First-principles data

Calculations on pyrochlore Lu2Mn2O7 with r²SCAN+U yield a bulk modulus of 216 GPa. With r²SCAN+U ΔSCF, scaled to measurement, we obtain for alpha-LaB3O6 an estimated energy of Ce³⁺'s lowest 4f-5d absorption of 4.64 eV. With r²SCAN+rVV10, we obtain for the (101) Ag2 Al2 Se1 Te3 surface (C2) a surface energy of 0.48 J/m². With r²SCAN+rVV10, we obtain for In2 Mg1 Y3 (P-3m1) a volume of 26.3 Å³ per atom. With r²SCAN, we obtain for Cu1 Pd6 Te1 (C2/m) a density of 11.21 g/cm³, an energy above competing phases of 31 meV/atom, a cohesive energy of 4.00 eV/atom and a states at Fermi level of 0.42 per eV per atom. Calculations on La1 O1 Sn1 (P4/nmm) with HSE06+D3 yield a net moment of 0.00 μB per atom. Calculations on Ta2 Te3 (C2/m) with r²SCAN+D4 yield a net moment of 0.00 μB per atom. Calculations on the (11-20) surface of FeCoSi (P-3m1) with r²SCAN yield a surface energy of 2.20 J/m². Calculations on the (02-21) Au1 Pd1 surface (R-3m) with r²SCAN+rVV10 yield a surface energy of 1.74 J/m². With r²SCAN, we obtain for As3 Cs1 Pd5 (Cmcm) a bulk modulus of 61 GPa. With PBEsol, we obtain for N16 Pa15 Sb1 (Im-3m) a volume of 14.9 Å³ per atom. With r²SCAN+rVV10, we obtain for Cu2 In2 S5 Zn1 (Cm) a calculated band gap of 0.33 eV. Calculations on the (10-12) Ga1 Gd1 Zn1 surface (P6_3/mmc) with r²SCAN yield a surface energy of 1.16 J/m². Calculations on the (112) Co1 Ni1 Si4 surface (P4/mmm) (no spin) with r²SCAN yield a surface energy of 1.75 J/m². With r²SCAN, we obtain for Cu6 Pt5 (R-3m) a volume of 13.5 Å³ per atom. With r²SCAN+rVV10, we obtain for B4 Cr1 Y1 (Pbam) a net moment of 0.00 μB per atom.